DFT results

At the r2SCAN+rVV10 level, the (010) surface of wolframite-type GaTaO4 in P2/c (16.7 Å film) shows a conduction band minimum below the vacuum level of 4.10 eV. According to r2SCAN+rVV10, the BGa$_{2}$N$_{3}$ (100) surface in Imm2 (8.8 Å thick) has a conduction band minimum below the vacuum level of 3.35 eV. According to r2SCAN+rVV10, the (001) face of sodium monophosphide (NaP) in P2$_{1}$2$_{1}$2$_{1}$ (5.0 Å thick) has a conduction band minimum below the vacuum level of 1.24 eV. At the HSE06+D3 level, a 2D sheet of Ga$_{2}$SeTe in Pnma (1 monolayer) shows a conduction band minimum below the vacuum level of 3.64 eV. At the DFT-PBEsol level, the (100) face of silver aluminum sulfide (AgAlS$_{2}$) in Pna2$_{1}$ (6.6 Å thick) shows a conduction band minimum below the vacuum level of 3.52 eV. According to PBEsol+D3(BJ), the Cs$_{2}$HPbSb (010) surface in P2$_{1}$/m (7.0 Å thick) has a conduction band minimum below the vacuum level of 1.78 eV. At the DFT-HSE06 level, a 2D sheet of In$_{2}$Se$_{3}$Zr in P2$_{1}$/m (2L) shows a conduction band minimum below the vacuum level of 3.83 eV. At the r2SCAN+D3(BJ)-ATM level, the (11-20) surface of RaAs2O6 in P-31m (9.9 Å film) shows a conduction band minimum below the vacuum level of 3.50 eV.